Computed values

r²SCAN run on InGa2Sb3 (I-4m2), (100) facet, d_slab = 4.4 Å finished: IP = 4.94 eV
r²SCAN run on hexagonal H4NF, (10-10) facet, d_slab = 11.3 Å finished: IP = 7.09 eV
HSE06@PBE run on AlBN2 (Cm), (010) surface, 4.1 Å film finished: IP = 5.76 eV
PBE+D3(BJ) run on BiSbTe3 (P2/m), isolated sheet, 1 ML finished: IP = 5.10 eV
PW91 run on Mo3Se5S, isolated sheet (remark: doubtful) finished: IP = 5.72 eV
WC run on Cd2ZnS2Se (Imm2), (100) surface, 8.1 Å film finished: IP = 6.01 eV
HSE06@PBE run on MoTeSe, sheet (remark: doubtful) finished: IP = 5.20 eV
GGA-PBEsol run on chalcopyrite CdGeAs2 (I-42d), (110) facet, d_slab = 8.4 Å finished: IP = 4.98 eV
PW91 run on hafnon (HfSiO4), (110) facet, d_slab = 4.6 Å finished: IP = 7.91 eV
SCAN run on zinc-blende BP (F-43m), (110) surface, 9.5 Å film finished: IP = 5.80 eV
rev-vdW-DF2 run on α-Ga2O3 (R-3c), (0001) facet, d_slab = 11.2 Å finished: IP = 7.14 eV
HSE06@PBE run on 2H-WTe2, isolated sheet, N = 3 layers finished: IP = 4.62 eV
GGA-PBEsol run on RbC2N3, (100) slab, about 9 Å thick, with arsenic in place of the outermost nitrogen finished: IP = 4.70 eV
r2SCAN+rVV10 run on CrI2 (Cmc21), sheet, 1 layer finished: IP = 4.86 eV
LDA run on InBNSb (R3m), (11-20) surface, 3.6 Å film finished: IP = 4.90 eV
GGA-PBEsol run on InGaN2 (Pmn21), (100) facet, d_slab = 10.0 Å finished: IP = 5.51 eV
r²SCAN run on Mn2NiPtCl8, isolated sheet (remark: not the ground state) finished: IP = 6.32 eV
rev-vdW-DF2 run on SnGeSb2Se2Te3 (Cm), (010) facet, d_slab = 5.9 Å finished: IP = 4.57 eV
r²SCAN run on half-Heusler LiMgAs, (110) facet, d_slab = 6.6 Å finished: IP = 4.72 eV
r²SCAN run on Zn5S3Te2 (C2), (100) facet, d_slab = 8.9 Å finished: IP = 5.63 eV
GGA-PBE run on Cd3Zn2S3Se2 (R3m), (11-20) facet, d_slab = 6.1 Å finished: IP = 5.77 eV
GGA-PBEsol run on Ba2TiO4 (I4/mmm), (001) facet, d_slab = 6.7 Å finished: IP = 3.36 eV
LDA run on rocksalt GeTe, (100) facet, d_slab = 12.0 Å finished: IP = 4.39 eV
PBE+D3(BJ) run on MoSSe (P-3m1), isolated sheet, N = 2 layers (remark: doubtful) finished: IP = 5.82 eV